Simulation summary

formula  space group  functional  result
monoclinic Cs2Ac2PaS6  C2/m  r2SCAN+rVV10  local magnetic moment on Pa 0.91 μ_B
triclinic C12H20CuN12Na2O18  P-1  r2SCAN+rVV10  local magnetic moment on Cu 0.68 μ_B
L12 VCo3  -  DFT-r2SCAN  local magnetic moment on V -1.11 μ_B; local magnetic moment on Co 1.13 μ_B
tetragonal Zr3Ag2Zn  P4/mmm  DFT-r2SCAN  local magnetic moment on Ag 0.05 μ_B
orthorhombic ScRu6Ga5  Immm  DFT-r2SCAN  local magnetic moment on Sc -0.03 μ_B
Sr8NiCu2  C2/m  r2SCAN+rVV10  local magnetic moment on Ni 0.07 μ_B
tetragonal MnFeCrO4  P4122  r2SCAN+U  local magnetic moment on Mn 3.99 μ_B; local magnetic moment on Fe -3.96 μ_B; local magnetic moment on Cr 2.50 μ_B
monoclinic Sr5Ga2  C2/c  DFT-r2SCAN  local magnetic moment on Ga 0.22 μ_B
monoclinic CmBr3·6H2O  P2/c  r2SCAN+rVV10  Cm local moment m_Cm 6.50 μ_B
monoclinic Na2Ce2CrS6  C2/m  DFT-r2SCAN  local magnetic moment on Ce 0.59 μ_B; local magnetic moment on Cr 2.80 μ_B
orthorhombic LiBaNpSe3  Cmcm  r2SCAN+rVV10  local magnetic moment on Np 3.73 μ_B
tetragonal CoRh9Pt2  P4/mmm  DFT-r2SCAN  local magnetic moment on Co 2.30 μ_B
trigonal RbNpAu2Sb2  P-3m1  r2SCAN+rVV10  local magnetic moment on Np 3.85 μ_B
trigonal Cr4TiTe8  P-3m1  r2SCAN+rVV10  local magnetic moment on Ti -0.23 μ_B
rhombohedral Pu2BrF4  R-3m  DFT-r2SCAN  local magnetic moment on Pu 4.84 μ_B
triclinic ZnVO3  P-1  r2SCAN+U  local magnetic moment on V 0.78 μ_B
monoclinic Tl2Sr2NpO6  C2/m  DFT-r2SCAN  local magnetic moment on Np 1.01 μ_B
RbTi2Cl6  C2/m  r2SCAN+U+rVV10  local magnetic moment on Ti 1.20 μ_B
tetragonal FeRh4Zn2Ge  P4/mmm  DFT-r2SCAN  local magnetic moment on Fe 3.47 μ_B; local magnetic moment on Rh 0.33 μ_B
triclinic RbKCrO3  P-1  r2SCAN+U  local magnetic moment on Cr 1.58 μ_B
tetragonal BiPaV2O8  I-4m2  DFT-r2SCAN  local magnetic moment on Pa 0.22 μ_B
monoclinic Cs2LiMnCl6  C2/m  r2SCAN+U+rVV10  local magnetic moment on Mn 3.77 μ_B
triclinic C16H20Gd2O20S2  P-1  r2SCAN+rVV10  local magnetic moment on Gd 6.89 μ_B
cubic Eu2CrSnO6  Fm-3m  r2SCAN+U  local magnetic moment on Eu 6.51 μ_B; local magnetic moment on Cr 2.33 μ_B